Calculations on PdCo3Ti4 (C2/m) with r2SCAN meta-GGA yield a D(E) averaged from about 0.4 eV below to about 0.4 eV above E_F of 0.849 states/eV per atom, a spin polarization near E_F of 13.05 % and a maximum atom-resolved spin moment of 1.529 μ_B.
With r2SCAN meta-GGA, we obtain for a K_Ba center in Pt8Ba2As (Cm) (on 1 of 6 sublattice sites) a D(E) averaged from about 0.4 eV below to about 0.4 eV above E_F of 0.491 states/eV per atom.
Calculations on a P_Te center (site 4 of 4) in MoNbTa2Te8 (Imm2) (doped with 12.5% phosphorus) with rVV10 (remark: doubtful: the cells may differ in a second way, such as a distortion that only some of them made, so their differences needn't come from the stated change) yield a D(E) averaged from about 0.4 eV below to about 0.4 eV above E_F of 0.615 states/eV per atom.
With r2SCAN meta-GGA, we obtain for an Ir_Ga[0] center (site 1 of 3) in Ga4Ir3RuY2 (P-4m2) (periodic cell with 30 atoms) a D(E) averaged from about 0.4 eV below to about 0.4 eV above E_F of 0.549 states/eV per atom.
Calculations on Nb6Si3S3Te2Se (P31m) with SCAN+rVV10 yield a D(E) averaged from about 0.4 eV below to about 0.4 eV above E_F of 0.372 states/eV per atom.
With DFT (PBEsol), we obtain for a Ga_Co center (next to 8 Co and 4 Pt) in PdPt2Co5 (I4/mmm) (on 1 of 20 sublattice sites) a D(E) averaged from about 0.4 eV below to about 0.4 eV above E_F of 1.135 states/eV per atom, a spin polarization near E_F of -60.11 %, a net spin magnetisation per cell of 37.53 μ_B and a maximum atom-resolved spin moment of 1.841 μ_B.
Calculations on Ni3InN (Pm-3m) with DFT (PBEsol) yield a D(E) averaged from about 0.4 eV below to about 0.4 eV above E_F of 0.464 states/eV per atom.
With SG4, we obtain for Ti2CrSi2 (P4/mbm) a D(E) averaged from about 0.4 eV below to about 0.4 eV above E_F of 0.613 states/eV per atom.
Calculations on a neutral Ti vacancy in Ti2V8GeSi5 (P1) (32-atom cell) with DFT-LDA yield a D(E) averaged from about 0.4 eV below to about 0.4 eV above E_F of 0.819 states/eV per atom.
Calculations on a neutral La vacancy in MgLa2Si2 (P4/mbm) (30-atom cell) with optB86b-vdW yield a D(E) averaged from about 0.4 eV below to about 0.4 eV above E_F of 0.570 states/eV per atom.
With DFT (PBEsol), we obtain for SrIr2GaSn (Cmme) a D(E) averaged from about 0.4 eV below to about 0.4 eV above E_F of 0.439 states/eV per atom.
Calculations on TiHf5Si4 (P4/m) with MS2 yield a D(E) averaged from about 0.4 eV below to about 0.4 eV above E_F of 0.711 states/eV per atom.
Calculations on a neutral W vacancy (site 6 of 6) in HfTiW14 (Cmmm) (32-atom cell) with r²SCAN+SOC yield a D(E) averaged from about 0.4 eV below to about 0.4 eV above E_F of 0.527 states/eV per atom.
Calculations on Zr substituting for Al (site 2 of 2) in D022 VAl3 (I4/mmm) (16.7% Zr) with MN12-SX yield a D(E) averaged from about 0.4 eV below to about 0.4 eV above E_F of 0.285 states/eV per atom.
With AM05, we obtain for Mg5Sc3 (Cmmm) a D(E) averaged from about 0.4 eV below to about 0.4 eV above E_F of 0.897 states/eV per atom.
Calculations on Y3Si2 (P4/mbm) with r2SCAN meta-GGA yield a D(E) averaged from about 0.4 eV below to about 0.4 eV above E_F of 0.762 states/eV per atom.